{"formula": "monoclinic As2Te3(001) on top of cubic Na2S(110)", "xc": "r2SCAN+rVV10", "interfacial work of separation [J/m^2]": 0.306, "shortest nearest-neighbor distance across the interface [angstrom]": 2.32, "interface dipole (ID) [eV]": 0.761}
{"formula": "α-SnWO4(010) on top of rhombohedral IrF3(01-12)", "xc": "r2SCAN+rVV10", "interfacial work of separation [J/m^2]": 1.70, "shortest nearest-neighbor distance across the interface [angstrom]": 2.20}
{"formula": "Er3Si5 contact to Cd2SeTe(001)", "xc": "r2SCAN with HSE06 band edges", "remark": "this method failed a lab check: a barrier's change between two contacts on one III–V crystal; this method failed a lab check: a barrier's change between two nitrides or other such compounds on Si or Ge; 4f levels left out", "electron injection barrier [eV]": -0.473, "hole injection barrier [eV]": 1.57}
{"formula": "Cmcm HfSi2(021) on P-62m CaAgP(10-10)", "xc": "r2SCAN+rVV10 with HSE06 band edges", "remark": "this method failed a lab check: a barrier's change between two metals on one substrate", "electron injection barrier [eV]": -0.129, "hole injection barrier [eV]": 0.271}
{"formula": "alpha-SrAl2O4", "xc": "TASK", "theoretical E_g^dir − E_g (TASK) [eV]": 0.08}
{"formula": "pyrite-type PtAs2(100) on top of cubic CaSe(100)", "xc": "r2SCAN+rVV10", "interfacial work of separation [J/m^2]": 0.671, "shortest nearest-neighbor distance across the interface [angstrom]": 2.94, "interface dipole (ID) [eV]": 0.939}
{"formula": "AgSbO3/Ba0.5Sr0.5TiO3 on Sr0.5Pb0.5TiO3(001)", "xc": "a dielectric-dependent hybrid + spin-orbit coupling", "valence-band offset (first layer minus the second layer) [eV]": 0.368, "theoretical band gap of the first layer [eV]": 0.939, "theoretical band gap of the second layer [eV]": 3.29}
{"formula": "SiO2(001) [P41212]/orthorhombic InGaN2(010) [wurtzite (10-10)] heterojunction", "xc": "r2SCAN+rVV10 with HSE06 band edges", "valence-band offset (film minus the substrate) [eV]": -2.81, "conduction-band offset (film minus the substrate) [eV]": 3.15}
{"formula": "SrFI on WTeS", "xc": "r2SCAN+rVV10 with HSE06 band edges", "remark": "this method failed a lab check: barrier for holes", "valence-band offset (bottom layer minus the top layer) [eV]": 1.19}
{"formula": "orthorhombic Ca2SiO4(010) on top of hexagonal AgCoO2(0001)", "xc": "r2SCAN+rVV10", "interfacial work of separation [J/m^2]": 1.99, "shortest nearest-neighbor distance across the interface [angstrom]": 2.15, "interface dipole (ID) [eV]": -2.13}
{"formula": "Ccce AuSn4(010) on P-62m Pt2Ge(10-11)", "xc": "r2SCAN+rVV10", "interfacial work of separation [J/m^2]": 2.24, "shortest nearest-neighbor distance across the interface [angstrom]": 2.61, "V_CPD [eV]": -0.671}
{"formula": "chalcopyrite BeSiAs2", "xc": "DFT (r2SCAN)", "optical dielectric constant calculated with r2SCAN": 9.63}
{"formula": "P63/mmc NbSe2(0001) on I-42d AgAlSe2(103), fit 2", "xc": "r2SCAN+rVV10", "shortest nearest-neighbor distance across the interface [angstrom]": 2.38, "interface dipole (ID) [eV]": -0.0969}
{"formula": "Ga0.0625In0.9375P/GaAs heterostructure, coherently strained to (001)-oriented GaAs", "xc": "HSE06 + spin-orbit coupling", "conduction-band offset (second layer minus the first layer) [eV]": 0.150, "valence-band offset (first layer minus the second layer) [eV]": -0.300, "theoretical band gap of the first layer [eV]": 1.45, "theoretical band gap of the second layer [eV]": 1.30}
{"formula": "cubic GeTe(100)/SiC(100) [F-43m] heterojunction, lattice match 2", "xc": "r2SCAN+rVV10 with HSE06 band edges", "valence-band offset (film minus the substrate) [eV]": 2.07, "conduction-band offset (film minus the substrate) [eV]": 0.125}
{"formula": "ScFeGe", "sg": "P-62m", "xc": "DFT (r2SCAN)", "minimal coincident interface area (MCIA) with MgO(001) at 2% tolerance [Å²]": 177, "epitaxial strain on MgO(001) (best simple match) [%]": 8.7}